| crystal | space group | case | theory | remark | result |
|---|---|---|---|---|---|
| Cs2TaCl4I2 | I4/mmm | - | PBEsol | - | Voigt–Reuss–Hill shear modulus 6.29 GPa; Young's modulus (Voigt–Reuss–Hill average) 15.84 GPa; elastic stiffness coefficient c11 22.85 GPa; elastic stiffness coefficient c12 6.06 GPa; elastic stiffness coefficient c13 7.34 GPa; elastic stiffness coefficient c33 13.77 GPa |
| FeAl6Ge2 | P-62m | (10-10) surface, 17.5 Å film | WC | - | work function 4.01 eV |
| LiMnPO4 | Cmcm | neutral O vacancy (3-fold site), 28-atom cell | PBEsol | not the ground state | net spin magnetisation per cell 20 μB; highest spin magnetic moment among all atomic sites 4.288 μB |
| Ba8S7O | P-3m1 | - | PBEsol | - | E_f -2.11 eV atom⁻¹ |
| ilmenite LiNbO3 | - | substitutional K impurity at the Li site (K_Li), 1 out of 8 | PBEsol+DMFT | - | maximum long-time d-shell magnetic moment in the paramagnetic phase 0.057 μB; maximum short-time (τ = 0) d-shell moment 1.368 μB |
| CsReF6 | R-3 | (11-20) surface, 12.1 Å film | r2SCAN | - | CBM depth below vacuum 5.77 eV |
| Pd6AgAl2 | Fmmm | - | vdW-DF-cx | - | electronic density of states near the Fermi level (within about 0.4 eV) 0.356 states/eV per atom |
| VCoGe | Pnma | (100) face, 14.9 Å slab | PBEsol | - | work function 4.10 eV |
| LiNbO3-type ZnTiO3 | R3c | substitutional Mo impurity at the Zn site (Mo_Zn), 1 out of 8 | PBEsol | doubtful: differences from other cells or methods may come from unequal k-meshes, smearings or other settings | highest spin magnetic moment among all atomic sites 1.066 μB |
| delta-Pd2Al3 | - | - | r2SCAN+rVV10 | - | electronic density of states near the Fermi level (within about 0.2 eV) 0.212 states/eV per atom |
| LaCo4B4 | P42/n | Lu substituting for La, 1 in 4 | PBEsol | - | substitutional energy -0.58 eV |
| Hf3Zr3TiN7 | I4mm | substitutional C impurity at the N site (C_N) (site 5 of 7), x_C = 14.3% | PBEsol | - | electronic density of states near the Fermi level (within about 0.4 eV) 0.321 states/eV per atom |
| Zr5Ga2C3 | C2/m | Ge substituting for Ga, 1 in 6 | r2SCAN | - | electronic density of states near the Fermi level (within about 0.4 eV) 0.276 states/eV per atom |
| C38-type MnAlGe | - | substitutional As impurity at the Al site (As_Al), 1 out of 8 | PBEsol | - | electronic density of states near the Fermi level (within about 0.4 eV) 0.583 states/eV per atom; spin polarisation of the electronic states near the Fermi level -46.24 %; net spin magnetisation per cell 10.86 μB; highest spin magnetic moment among all atomic sites 1.648 μB |
| Y2ZnMnO6 | C2/m | neutral O interstitial (O_i), supercell size: 40 atoms | optB86b-vdW+U | - | net spin magnetisation per cell 14 μB; highest spin magnetic moment among all atomic sites 3.041 μB |
| PdAuAgIn | I-4m2 | (100) face, 8.3 Å slab | r2SCAN | - | mean NN distance 2.806 Å; slab thickness between the outermost nuclei 6.652 Å; closest atom–atom distance 2.768 Å |
| CoRh7Al8 | Fd-3m | long dopant–dopant distance | r2SCAN | - | electronic density of states near the Fermi level (within about 0.4 eV) 0.321 states/eV per atom; pair interaction energy E_int (negative values indicate attraction) 0.016 eV |
| Ag5AuIn4Sb4 | P-1 | - | PBEsol | - | E_f -0.01 eV atom⁻¹ |
| VMo4 | C2/m | (001) face, 8.0 Å slab | HSE03 | doubtful: it includes the strain energy of another functional's geometry | specific surface energy 3.47 J m⁻² |
| K2YBiS4 | P2/m | neutral Y interstitial, 32-atom cell, from the pure elements | r2SCAN+D3(BJ)-ATM | - | defect formation energy -0.67 eV |
| Rh2Ni2AsP | P4mm | neutral Rh-on-As antisite, 24-atom cell, from the pure elements | PBEsol | - | defect formation energy 3.82 eV |
| LaPtAlSi2 | I4mm | (100) face, 10.9 Å slab | BEEF-vdW | doubtful: it includes the strain energy of another functional's geometry | specific surface energy 1.06 J m⁻² |
| FeCo4 | I4/m | (110) face, 13.2 Å slab | PBEsol | - | specific surface energy 2.93 J m⁻² |
| Hf4PdCu | P4/mmm | (110) face, 6.7 Å slab | HSE06 | - | electronic density of states near the Fermi level (within about 0.2 eV) 0.609 states/eV per atom |